elpasolite-type F6FeK2Li [Fm-3m], double counting: following, kelvin: 600 by PBEsol+DMFT at 600 K, paramagnetic -> largest dynamically screened local magnetic moment along a single axis in the paramagnetic phase (DMFT) 4.8 μ_B, maximum root-mean-square z component of the instantaneous local moment in DMFT 4.83 μ_B